Crystal; Case; Functional; Average in-plane Young's modulus of the sheet [N/m]
PbCl2; 2D slab; SCAN; 9.84
PbSe; 2D slab; optB88-vdW; 46.75